First-principles data

According to r2SCAN, rhombohedral RbIO₃ in R3m, #160 has a static relative permittivity of 7.
At the M06-2X level, Zn5OSe4 in I-4m2 shows a theoretical smallest valence-to-conduction band gap at the same k-point of 4.860 eV.